At the MS-PBEl level, MgLa2Sn9 [P4/mmm] shows an electronic density of states near the Fermi level (within about 0.4 eV) of 0.493 states/eV per atom.